Simulation summary

At the ωB97M-V/SMD//B3LYP-D4 with 12 explicit outer waters level, the ligand exchange reaction [Fe(H2O)6]²⁺ + C3H4N2 → [Fe(C3H4N2)(H2O)5]²⁺ + H2O in water (ligand, in any protonation state: pyrazole) (remark: this method missed its lab check; the method's mean absolute error on like measurements is 1.8 log units) shows a log₁₀ K_bind (25 °C) of 2.6 and a standard free energy of reaction (ΔG°_r, 25 °C) of -15.1 kJ mol⁻¹.
According to PBE0-D3(BJ)/SMD//B3LYP-D4 with no outer waters, the aqueous-phase conversion of [Ga(H2O)6]³⁺ to [Ga(SO3)(H2O)5]⁺ by uptake of SO3²⁻ and loss of H2O (ligand, in any protonation state: sulfite) (remark: the same calculation in ωB97M-V/SMD missed its lab check; the method's mean absolute error on like measurements is 8.8 log units) has a log₁₀ K_bind (25 °C) of 28.2.
According to DLPNO-CCSD(T)/CBS//B3LYP-D4 plus ωB97M-V/SMD solvation with no outer waters, the aqueous equilibrium [SbCl3(H2O)] + Cl⁻ ⇌ [SbCl4(H2O)]⁻ (remark: the same calculation in ωB97M-V/SMD missed its lab check; the method's mean absolute error on like measurements is 9.5 log units) has a log₁₀ K_bind (25 °C) of 4.3.
At the ωB97M-V/C-PCM//B3LYP-D4 with no outer waters level, the reaction [Sc(H2O)7]³⁺ + C3H2O4²⁻ ⇌ [Sc(C3H2O4)(H2O)4]⁺ + 3 H2O in aqueous solution (ligand, in any protonation state: malonate) (remark: the same calculation in ωB97M-V/SMD missed its lab check) shows a log₁₀ K_bind (25 °C) of 34.9.
According to ωB97M-V/SMD//B3LYP-D4 with 12 explicit outer waters, the aqueous equilibrium [In(H2O)6]³⁺ + HPO4²⁻ ⇌ [In(HPO4)(H2O)5]⁺ + H2O (ligand, in any protonation state: phosphate) (remark: this method missed its lab check; the method's mean absolute error on like measurements is 1.8 log units) has a log₁₀ K_bind (25 °C) of 6.9 and a standard free energy of reaction (ΔG°_r, 25 °C) of -39.3 kJ mol⁻¹.
At the ωB97M-V/SMD//B3LYP-D4 with 12 explicit outer waters plus a DLPNO-CCSD(T) correction found without them level, the formation of [Au(C2H3O2)(H2O)] from [Au(H2O)2]⁺ and C2H3O2⁻ in aqueous solution with loss of H2O (ligand, in any protonation state: acetate) (remark: the same calculation in ωB97M-V/SMD missed its lab check; the method's mean absolute error on like measurements is 2.3 log units) shows a log₁₀ K_bind (25 °C) of 6.6.
At the PBE0-D3(BJ)/SMD//B3LYP-D4 with no outer waters level, the aqueous equilibrium [Fe(H2O)6]²⁺ + CH2N5⁻ ⇌ [Fe(CH2N5)(H2O)5]⁺ + H2O (ligand, in any protonation state: 5-aminotetrazolate) (remark: the same calculation in ωB97M-V/SMD missed its lab check; the method's mean absolute error on like measurements is 8.8 log units) shows a log₁₀ K_bind (25 °C) of 5.4.
At the PBE0-D3(BJ)/SMD//B3LYP-D4 with no outer waters level, the aqueous equilibrium [Cd(HO2)2(H2O)4] + HO2⁻ ⇌ [Cd(HO2)3(H2O)2]⁻ + 2 H2O (ligand, in any protonation state: peroxide) (remark: the same calculation in ωB97M-V/SMD missed its lab check; the method's mean absolute error on like measurements is 8.8 log units) shows a log₁₀ K_bind (25 °C) of 7.9.